Simulation summary

NiSi(010) (clean surface, Pnma indexing, b = shortest axis), surface Si atom (bonded to 4 Ni, and to N of the adsorbate; level with the adsorbate-free surface's top heavy atom) beside intact adsorbed NMe3, coverage 0.89 per nm²; r²SCAN+rVV10 (remark: the thin slab distorts; the surface is metastable, as it has a lower form); shortest bond length Si-Ni: 2.28 Å; longest bond length Si-Ni: 2.49 Å; bond length Si-N (to the adsorbate): 2.05 Å